DFT results

Calculations on a Zn atom (neighbours O at 1.86, 1.94, 2.08 and 2.11 Å; nearest metal In at 3.02 Å; 2.69 Å from the defect) at an O vacancy (charge +2; the missing O was bonded to 1 In, 1 Ga and 1 Zn; nearest metals In at 2.6 Å, Zn at 2.7 Å, Zn at 2.8 Å, Ga at 2.9 Å and In at 3.1 Å) in amorphous InGaZnO4 (cooled at 270 K/ps) with LAK on r2SCAN geometries (remark: such values missed their lab check; a learned potential made the glass; includes a lasting rearrangement of the glass) yield a zinc-67 quadrupolar coupling C_Q of 45.1 MHz and an electric-field-gradient (EFG) asymmetry η of 0.63.